Calculated properties

β-Si3N4 (P63/m), O on N's site next to a vacancy of N, on the N site with 3 Si neighbours at a mean 1.73 Å and the N site with 3 Si neighbours at a mean 1.74 Å, net spin 1 μB at charge -1 and 0 μB at charge -2 by DD-r2SCAN (remark: such values missed their lab check) → FWHM at 0 K of the luminescence from electron capture by a centre of charge -1 0.49 eV, spectral width of the emission at T = 0 K (h⁺ capture, initial q = -2) 0.58 eV